{"formula": "VN", "sg": "P-6m2", "case": "dissolved Cu, rich limits set by the pure elements or spontaneous vacancies, ignoring other compounds", "xc": "RPBE on r2SCAN geometries", "remark": "the same calculation in r2SCAN missed its lab check; this route is in doubt", "equilibrium Ea for V-vacancy-assisted diffusion from the ground-state site, V-rich [eV]": 5.97, "equilibrium activation energy for diffusion by the N vacancy mechanism, relative to its most stable site (V-rich limit) [eV]": 4.56, "equilibrium activation energy for diffusion by the V vacancy mechanism, relative to its most stable site (N-rich limit) [eV]": 4.03, "equilibrium Ea for N-vacancy-assisted diffusion from the ground-state site, N-rich [eV]": 10.39}
{"formula": "Q³ α-cristobalite SiO₂(101) surface (4.9 SiOH nm⁻²)", "case": "band of the bend of OH bonded to Si (mixed with the motion of the slab's own bonds; Si-O stretch of OH bonded to Si; 2 modes per cell) at the reacting site before the step O-H* + Hf(NEtMe)4 → O-Hf(NEtMe)3* + HNEtMe, in-plane cell area of 1.6 nm²", "xc": "r2SCAN+rVV10", "remark": "such values missed their lab check in r2SCAN+rVV10", "harmonic frequency ω of the band's lowest-frequency mode [1/cm]": 957, "ω_harm (highest mode of the band) [1/cm]": 983}